Simulation summary

[TASK] hexagonal SbF3 (antimony(III) fluoride) (P63/mmc, #194) (remark: doubtful): electron band mass = 6.59 m_e
[TASK] tetragonal BaLa2Nb2O9 (I4/mmm, #139): electron band mass = 0.48 m_e
[r2SCAN] akimotoite (magnesium metasilicate), -1.5% uniaxial strain along [1-100]: electron band mass = 0.41 m_e
[HSE12s] Ge2SeTe, 2D sheet, -1.5% uniaxial strain along a shortest lattice vector: electron band mass = 0.13 m_e